a 3-layer stack of GaSe in AbbA BccB CbbC stacking, sites lettered from the bottom, anions in capitals
functional: optB86b-vdW
remark: not checked against measurements
spacing between the facing atomic planes of layers 1 and 2 (from the bottom): 3.210 Å
spacing between the facing atomic planes of layers 2 and 3 (from the bottom): 3.248 Å